Calculated properties

1. bixbyite In2O3 (space group Ia-3), O–Ti complex (O_i–Ti_In), charge +2, C1 symmetry, local vibrational mode: the only one found about its light atoms, mainly a stretch of O-O: DFT (r2SCAN) (remark: further local modes may be missing) fraction of the mode's kinetic energy localized on the defect's O atom 0.50, mode kinetic energy fraction on O at 1.34 Å from the defect's O 0.48, angle between ⟨110⟩ and the displacement of the defect O atom 9 deg
2. deposition of platinum on Pt(111) by thermal ALD cycles of Pt(CH3)2(1,5-C8H12)/N2O, doses: 10 Pa for 2 s then 100 Pa for 10 s, with 5 s purges, cod: 1,5-cyclooctadiene: a mean-field microkinetic model on optB88-vdW//rev-vdW-DF2 (worse than guessing on published processes) (remark: this model missed its lab check; the precursor already loosens a ligand as it lands; the model has no sink for the precursor's carbon, so any that stays limits growth; self-limited growth) net areal density of Pt atoms added per cycle at 400 °C 2.8 atoms/nm²